| Crystal | Symmetry | Case | Method | Remark | Formation enthalpy [eV/atom] |
|---|---|---|---|---|---|
| trigonal Cs₄RhAgC₄ | P-3m1, no. 164 | - | PET-OMat-S (machine-learned potential) | - | 0.2 |
| hexagonal AuCo₂Sn | P-6m2, no. 187 | spins ferromagnetic | LAK | doubtful: it includes the strain energy of another functional's geometry | 0.4 |
| CaPd2As2 | I4/mmm | - | PET-OMat-S (machine-learned potential) | - | -0.7 |
| monoclinic Mg₁₀AlBi | C2, no. 5 | - | SCAN | doubtful: it includes the strain energy of another functional's geometry | 0.0 |